{"compound": "rhombohedral CrSb3P6O24", "space_group": "R3, #146", "method": "r2SCAN+U", "remark": "without LO-TO splitting", "top zone-centre optical mode [1/cm]": 1284}
{"compound": "rhombohedral Ge4TeSe3", "space_group": "R3m, #160", "system": "holes", "method": "r2SCAN + spin-orbit coupling", "remark": "The undoped crystal's own electrons and holes change the coefficient by 10 μV/K or more up to 10¹⁸ per cm³ at 300 K, up to 10¹⁹ at 600 K and up to 10²⁰ at 900 K, and the second set's often at heavier doping and lower temperature too. Those values hang on the gap, and on giving electrons and holes the same relaxation time. r2SCAN usually makes a gap too narrow. HSE06 gives these bands a gap of 0.21 eV", "thermopower S with 1e+18 carriers/cm³ at 300 K [μV K⁻¹]": 177, "thermopower S with 1e+19 carriers/cm³ at 300 K [μV K⁻¹]": 221, "thermopower S with 1e+20 carriers/cm³ at 300 K [μV K⁻¹]": 110, "thermopower S with 1e+21 carriers/cm³ at 300 K [μV K⁻¹]": 39}